Calculated properties

GaScO₃ in R3c, rhombohedral by LDA (remark: doubtful: it includes the strain energy of another functional's geometry) => formation energy -3.01 eV/atom
SnTiN2 in R-3m by PBE => formation energy -0.43 eV/atom